HSE run on AlN, Ti_Al–Be_Al complex, charge -1, spin 1/2, about Cs symmetry, nucleus: Be with 4 N at 1.81 to 1.88 Å, part of the defect, 2.86 Å from the atom with the most spin finished: smallest-magnitude principal ⁹Be hyperfine value = -0.59 MHz, ⁹Be hyperfine eigenvalue with the intermediate magnitude = 0.63 MHz, principal hyperfine value of Be-9, largest in magnitude = 0.80 MHz